Task: estimate the HSE06 result for the (001) face of YMoN3 (C2/c) (5.8 Å film) (remark: doubtful: it includes the strain energy of another functional's geometry).
Answer: surface energy 1.26 J/m²

Q: What does r²SCAN+D3(BJ)-ATM give for Se substituting for S in HgIn4P4S (R3m) (1 in 4)?
A: The ΔE_sub is 0.15 eV.

Q: What does HISS give for the (100) surface of Na4OI2 (I4/mmm) (9.3 Å film)?
A: The theoretical minimum vertical band gap is 3.948 eV.

Q: What does r2SCAN give for the neutral O vacancy (VO) (site 5 of 8) in ordered Mg0.375Cd0.25Zn0.375O (Pm) (32-atom cell)?
A: The average displacement of first-nearest-neighbor atoms away from the defect site is -0.093 angstrom and the largest host-atom relaxation distance is 0.388 angstrom.

Q: What does r2SCAN give for the neutral Ti vacancy (VTi) in ordered Zr0.5Ti0.5SiSe (P4mm) (48-atom cell, from the pure elements) (remark: doubtful)?
A: The formation enthalpy is 3.99 eV.

Q: What does r2SCAN give for the (010) face of Au7Ag5 (C2/m) (8.6 Å film)?
A: The mean distance to the closest neighbouring atom is 2.820 angstrom, the slab thickness d between the centres of the outermost atoms is 7.191 angstrom and the separation of the closest pair of atoms is 2.796 angstrom.

Task: estimate the r2SCAN result for Ag2Pd3Sn (C2/m).
Answer: electronic density of states near the Fermi level (within about 0.2 eV) 0.316 states/eV per atom

Q: What does PBEsol+D3(BJ) give for the (010) face of Bi3PS3 (P21/m) (8.1 Å film)?
A: The IP is 4.97 eV.

Task: estimate the r²SCAN+D3(BJ) result for the (100) surface of Ga3N2P (Imm2) (8.5 Å film).
Answer: surface energy 1.29 J/m²

Q: What does HISS give for CrAuF6 (R-3) (remark: doubtful)?
A: The theoretical largest gap near E_F is 3.844 eV.

Task: estimate the PET-OMAD-S (machine-learned potential) result for the (100) surface of TaP (I41md) (9.9 Å film).
Answer: surface energy 2.94 J/m²

Task: estimate the PBEsol result for a neutral native Ga interstitial (Ga_{i}) in Sc5Ga2Si (Fmmm) (32-atom cell, from the pure elements) (remark: doubtful: it relaxed to a cell whose proportions differ from the given one's by over 8%).
Answer: formation enthalpy 0.78 eV

Q: What does r2SCAN give for the (110) face of TiTe4 (P4/mcc) (9.1 Å film)?
A: The CBM depth below vacuum is 4.66 eV.

Task: estimate the r2SCAN result for neutral He at an interstitial site (He_{i}) in ScCu2O4 (I41/a) (28-atom cell).
Answer: largest host-atom relaxation distance 0.333 angstrom

Task: estimate the r2SCAN result for MgPb3S3Se (P1).
Answer: a 4.115 angstrom, lattice constant b 7.181 angstrom and unit-cell parameter c 7.262 angstrom

Task: estimate the r²SCAN+D3(BJ)+SOC result for a neutral Cd-on-Hg antisite in CdHgS2 (I-42d) (32-atom cell, from the pure elements) (remark: doubtful: it includes the strain energy of another functional's geometry).
Answer: formation enthalpy -1.11 eV